Computed values

| formula | case | functional | remark | quadrupole coupling C_Q of ⁷¹Ga [MHz] | field-gradient asymmetry η |
|---|---|---|---|---|---|
| a-InGaZnO4 obtained at a quenching rate of 270 K ps⁻¹ | Ga atom (bonded to 4 O; 2.96 Å from the defect) at an O vacancy holding one H (charge +1; as H on metal; the missing O was bonded to 2 In and 1 Zn; nearest metals Zn at 1.9 Å, In at 2.1 Å, In at 2.3 Å, Ga at 3.2 Å and Ga at 3.3 Å) | DFT (r2SCAN) | such values missed their lab check; a learned potential made the glass | -13.9 | 0.57 |